HF/trifluoroacetic acid at 270 °C and 15000 Pa | B3LYP-D3(BJ) (remark: the pressure is the additive's, beside 1,000 Pa of HF) | energy of the helper-mediated transition state (TS) on nitride -0.45 eV | co-reactant-assisted TS energy on oxide 0.26 eV